r²SCAN predicts that Li4OsO5 (I4/m) has a shear modulus of 72 GPa and a Young's modulus of 171 GPa. r²SCAN predicts that ZnGa2SnP4 (I-42m) has a bulk modulus of 80 GPa. r²SCAN gives Ni2MnIrO8 (Cmmm) a density of 7.20 g/cm³, an energy above competing phases of 49 meV/atom, a cohesive energy of 4.69 eV/atom and a states at Fermi level of 0.31 per eV per atom. Boltzmann equation in the hybrid HSE06 predicts that Ba3(BO3)As (P6_3/mmc) (temperature: 300) has a mean lattice thermal conductivity at 300 K by the Boltzmann equation in HSE06 of 1.43 W/(m K), a lattice thermal conductivity in its worst direction at 300 K by the Boltzmann equation in HSE06 of 1.18 W/(m K), a ratio of the best direction's lattice thermal conductivity to the worst's at 300 K by the Boltzmann equation in HSE06 of 1.32, a mean width of the phonons, as a share of their frequency, at 300 K by the Boltzmann equation in HSE06 of 4.35 % and a share of the lattice thermal conductivity that is tunnelling between modes at 300 K by the Boltzmann equation in HSE06 of 9.93 %.